Calculations on a Zn atom occupying a Co lattice site (Zn_Co) in hexagonal silver cobalt oxide in P6₃/mmc (25% Zn-doped) with PBE yield a lattice parameter a of 2.935 Å, a cell parameter along the c axis of 24.75 Å, an average distance from the impurity site to the 6 nearest atoms of 2.038 Å and a relative change in volume per atom of 2.724 %.
Calculations on hexagonal NbSe₈Ta₃ in P-6m2 with PBE+D3(BJ) yield a lattice parameter a of 3.425 Å and a cell parameter along the c axis of 24.47 Å.
Calculations on cubic Co₃Fe₈Ni in Pm-3m with PBEsol yield a lattice parameter a of 5.385 Å.
With PBEsol, we obtain for Ti3Al in P63/mmc (under -2.25% of biaxial strain in the (0001) plane) a lattice parameter a of 5.555 Å and a cell parameter along the c axis of 4.660 Å. In the lab, unstrained Ti3Al (α2, P63/mmc) shows a = 5.735, c = 4.633 Å (polycrystal, phase in two-phase Ti-Al alloy with about 1 at.% Cr and 0.5 at.% O, X-ray diffraction).
Calculations on Ta substituting for Hf in C15 HfZn2 in Fd-3m (12.5% Ta) with r2SCAN yield a lattice parameter a of 7.249 Å, an average distance from the impurity site to the 16 nearest atoms of 3.016 Å and a relative change in volume per atom of -1.187 %.
With PBE, we obtain for tetragonal Ba₂O₉SrTi₃ in P4mm a lattice parameter a of 3.971 Å and a cell parameter along the c axis of 12.43 Å.
With PBE+D3(BJ), we obtain for an As atom occupying a Se lattice site (As_Se) in skippenite (Bi₂Se₂Te) in R-3m (7.14% As-doped) a lattice parameter a of 4.216 Å, a cell parameter along the c axis of 28.85 Å, an average distance from the impurity site to the 3 nearest atoms of 2.850 Å and a relative change in volume per atom of -0.609 %.
With PBE+D3(BJ), we obtain for monoclinic S₆Sn₂Ti in C2/m a lattice parameter a of 18.79 Å, a lattice parameter b of 3.571 Å, a cell parameter along the c axis of 5.708 Å, a density of 4.144 g/cm³, a ⟨dNN⟩ of 2.500 Å and a lattice angle β of the conventional cell of 91.09 deg.
Calculations on orthorhombic PtSi in Pnma with PBEsol yield a lattice parameter a of 5.580 Å, a lattice parameter b of 3.603 Å and a cell parameter along the c axis of 5.925 Å. Measurements on it find a = 5.93 Å (oP8, on the paper's own axes).
Calculations on Ge substituting for Si (next to 3 Co, 1 Ni and 6 Si) in Co2NiSi6 in P-3m1 (4.17% Ge) with LDA yield a lattice parameter a of 3.747 Å, a cell parameter along the c axis of 9.236 Å, an average distance from the impurity site to the 10 nearest atoms of 2.534 Å and a relative change in volume per atom of 0.575 %.
Calculations on tetragonal Li₃PS₂Se₂ in P-42₁m with PBE yield a lattice parameter a of 6.170 Å, a cell parameter along the c axis of 9.100 Å, a density of 2.625 g/cm³, a ⟨dNN⟩ of 2.292 Å and a minimum distance between any two atoms of 2.080 Å.
Calculations on monoclinic HfO₅W in C2 with r2SCAN yield a lattice parameter a of 12.89 Å, a lattice parameter b of 4.881 Å and a cell parameter along the c axis of 5.575 Å.
Calculations on monoclinic NiPt in C2/m with PBE yield a lattice parameter a of 8.903 Å, a lattice parameter b of 2.725 Å, a cell parameter along the c axis of 4.530 Å, a density of 15.67 g/cm³, a ⟨dNN⟩ of 2.600 Å and a lattice angle β of the conventional cell of 101.8 deg.
With PBEsol, we obtain for a Pb atom occupying an Y lattice site (Pb_Y) in trigonal InN₃ScY in P3m1 (substitution level 1/4) a lattice parameter a of 3.323 Å, a cell parameter along the c axis of 8.027 Å, an average distance from the impurity site to the 6 nearest atoms of 2.453 Å and a relative change in volume per atom of 1.016 %.
With rev-vdW-DF2, we obtain for a Nb atom occupying a Ti lattice site (Nb_Ti) in rhombohedral PbSe₃Ti in R3m (14.3% Nb-doped) a lattice parameter a of 3.733 Å, a cell parameter along the c axis of 30.98 Å, an average distance from the impurity site to the 6 nearest atoms of 2.638 Å and a relative change in volume per atom of 0.108 %.
Calculations on trigonal C₂PbSi in P3m1 with PBE yield a lattice parameter a of 3.420 Å and a cell parameter along the c axis of 11.38 Å.